Task: estimate the r2SCAN+rVV10 result for a shorted parallel-plate capacitor made of (0001)-oriented WZ Ga0.67Sc0.33N and (001)-oriented, aluminum-terminated RhAl electrodes (thickness 8 cation planes, zigzag-chain ordered alloy (minority cation), CsCl-type RhAl electrodes strained to the film's lattice, abrupt monodomain model, planes counted from the electrode P points away from) (remark: not checked against measurements).
Answer: out-of-plane polar shift between the cation and anion sublattices at cation layer 1 0.64 Å, out-of-plane polar shift between the cation and anion sublattices at cation layer 2 0.62 Å, out-of-plane polar shift between the cation and anion sublattices at cation layer 3 0.61 Å, out-of-plane polar shift between the cation and anion sublattices at cation layer 4 0.61 Å, out-of-plane polar shift between the cation and anion sublattices at cation layer 5 0.61 Å and out-of-plane polar shift between the cation and anion sublattices at cation layer 6 0.61 Å

Q: What does r2SCAN+rVV10 give for tetragonal (P4mm) PbZr0.5Ti0.5O3(001) sandwiched between short-circuited Cr(001) electrodes (17 cation planes thick, ending in PbO, ordered alloy, bcc Cr strained to fit the film, abrupt single-domain model, planes counted from the interface that the polarization points away from) (remark: not checked against measurements)?
A: The out-of-plane polar shift between the cation and anion sublattices at cation layer 1 is 0.56 Å, the out-of-plane polar shift between the cation and anion sublattices at cation layer 2 is 0.37 Å, the out-of-plane polar shift between the cation and anion sublattices at cation layer 3 is 0.50 Å, the out-of-plane polar shift between the cation and anion sublattices at cation layer 4 is 0.37 Å, the out-of-plane polar shift between the cation and anion sublattices at cation layer 5 is 0.50 Å and the out-of-plane polar shift between the cation and anion sublattices at cation layer 6 is 0.37 Å.

Q: What does r2SCAN+rVV10 give for a shorted capacitor of polar (Pca21) Hf0.5Zr0.5O2 (111) between Pt(111) electrodes (6 cation planes thick, ordered alloy, fcc Pt strained to fit the film, abrupt single-domain model, polarization counted from cubic fluorite, polarized from bottom to top, with one O vacancy just under cation plane 3 from the bottom (by its place in the cubic fluorite), on a site that is threefold in the bulk, one per 45 Å², neutral cell, planes counted from the interface that the polarization points away from) (remark: not checked against measurements; an electrode reconstructed; the defect may be spread over several sites)?
A: The out-of-plane polar shift between the cation and anion sublattices at cation layer 1 is -0.26 Å, the out-of-plane polar shift between the cation and anion sublattices at cation layer 2 is -0.17 Å, the out-of-plane polar shift between the cation and anion sublattices at cation layer 3 is 0.11 Å, the out-of-plane polar shift between the cation and anion sublattices at cation layer 4 is 0.14 Å, the out-of-plane polar shift between the cation and anion sublattices at cation layer 5 is 0.17 Å and the out-of-plane polar shift between the cation and anion sublattices at cation layer 6 is 0.23 Å.

Task: estimate the r2SCAN+rVV10 result for a shorted MIM capacitor with a wurtzite Ga0.67Sc0.33N(0001) dielectric and Ag(111) electrodes (thickness 8 cation layers, zigzag-chain ordering of the minority cation, fcc-Ag strained to the film's in-plane lattice, single domain, abrupt interfaces, P pointing from the first layer to the last) (remark: not checked against measurements).
Answer: out-of-plane polar shift between the cation and anion sublattices at cation layer 1 0.57 Å, out-of-plane polar shift between the cation and anion sublattices at cation layer 2 0.55 Å, out-of-plane polar shift between the cation and anion sublattices at cation layer 3 0.56 Å, out-of-plane polar shift between the cation and anion sublattices at cation layer 4 0.56 Å, out-of-plane polar shift between the cation and anion sublattices at cation layer 5 0.56 Å and out-of-plane polar shift between the cation and anion sublattices at cation layer 6 0.56 Å

Q: What does r2SCAN+rVV10 give for a shorted metal-ferroelectric-metal structure of Pca2_1 Hf0.5Zr0.5O2(001) with Ti-terminated TiN(111) as top and bottom electrodes (8 cation planes thick, ordered alloy, rock-salt TiN strained to fit the film, abrupt single-domain model, polarization counted from cubic fluorite, with Ta in place of all the outermost cations and 1/2 O added for each outermost cation at its top interface, polarized away from the top interface, planes counted from the interface that the polarization points away from) (remark: not checked against measurements; the film became distorted at an interface)?
A: The out-of-plane polar shift between the cation and anion sublattices at cation layer 1 is 0.11 Å, the out-of-plane polar shift between the cation and anion sublattices at cation layer 2 is 0.21 Å, the out-of-plane polar shift between the cation and anion sublattices at cation layer 3 is 0.24 Å, the out-of-plane polar shift between the cation and anion sublattices at cation layer 4 is 0.25 Å, the out-of-plane polar shift between the cation and anion sublattices at cation layer 5 is 0.24 Å and the out-of-plane polar shift between the cation and anion sublattices at cation layer 6 is 0.24 Å.

Q: What does r2SCAN+rVV10 give for a shorted parallel-plate capacitor made of (0001)-oriented WZ Al0.86B0.14N and (111)-oriented, silicon-terminated CoSi2 electrodes (8 cation planes thick, ordered alloy with zigzag chains of the rarer cation, fluorite-type CoSi2 strained to fit the film, abrupt single-domain model, planes counted from the interface that the polarization points away from) (remark: not checked against measurements; the electrode is strained by up to 7.1%; an electrode reconstructed)?
A: The out-of-plane polar shift between the cation and anion sublattices at cation layer 1 is 0.54 Å, the out-of-plane polar shift between the cation and anion sublattices at cation layer 2 is 0.56 Å, the out-of-plane polar shift between the cation and anion sublattices at cation layer 3 is 0.56 Å, the out-of-plane polar shift between the cation and anion sublattices at cation layer 4 is 0.56 Å, the out-of-plane polar shift between the cation and anion sublattices at cation layer 5 is 0.56 Å and the out-of-plane polar shift between the cation and anion sublattices at cation layer 6 is 0.56 Å.

Task: estimate the r2SCAN+rVV10 result for a shorted MIM capacitor with a wurtzite Al0.67Sc0.33N(0001) dielectric and Mo(110) electrodes (8 cation planes thick, ordered alloy with zigzag chains of the rarer cation, bcc Mo strained to fit the film, abrupt single-domain model, with Hf in place of all the outermost cations at its top interface, polarized toward the top interface, planes counted from the interface that the polarization points away from) (remark: not checked against measurements).
Answer: out-of-plane polar shift between the cation and anion sublattices at cation layer 1 0.53 Å, out-of-plane polar shift between the cation and anion sublattices at cation layer 2 0.50 Å, out-of-plane polar shift between the cation and anion sublattices at cation layer 3 0.50 Å, out-of-plane polar shift between the cation and anion sublattices at cation layer 4 0.51 Å, out-of-plane polar shift between the cation and anion sublattices at cation layer 5 0.51 Å and out-of-plane polar shift between the cation and anion sublattices at cation layer 6 0.49 Å

Task: estimate the r2SCAN+rVV10 result for a shorted capacitor of wurtzite Al0.67Sc0.33N (0001) between Ti-ended TiN(111) electrodes (8 cation planes thick, ordered alloy with zigzag chains of the rarer cation, rock-salt TiN strained to fit the film, abrupt single-domain model, polarized from bottom to top, with one added N atom in the layer of cation plane 6 from the bottom, one per 55 Å², neutral cell, planes counted from the interface that the polarization points away from) (remark: not checked against measurements; the electrode is strained by up to 5.6%).
Answer: out-of-plane polar shift between the cation and anion sublattices at cation layer 1 0.66 Å, out-of-plane polar shift between the cation and anion sublattices at cation layer 2 0.56 Å, out-of-plane polar shift between the cation and anion sublattices at cation layer 3 0.56 Å, out-of-plane polar shift between the cation and anion sublattices at cation layer 4 0.57 Å, out-of-plane polar shift between the cation and anion sublattices at cation layer 5 0.58 Å and out-of-plane polar shift between the cation and anion sublattices at cation layer 6 0.52 Å